Simulation summary

| crystal | symmetry | theory | result |
|---|---|---|---|
| tungsten carbide | P4/nmm | r²SCAN | mean density of states in a window of roughly ±0.2 eV centred on E_F 0.463 states/eV per atom; ⟨v_F⟩ 7.366 10⁵ m/s |
| Fe3Ni | P4/mmm | MS0 | mean density of states in a window of roughly ±0.2 eV centred on E_F 0.699 states/eV per atom; spin polarization near E_F -53.15 %; maximum local spin moment 2.882 μB; relative total energy (R-3m phase taken as zero) -3.32 meV atom⁻¹ |
| Zr3Au2In | P4/mmm | LDA | mean density of states in a window of roughly ±0.2 eV centred on E_F 0.830 states/eV per atom |
| Ga2Al3N4P | I-4m2 | TM | mean density of states in a window of roughly ±0.2 eV centred on E_F 0.022 states/eV per atom |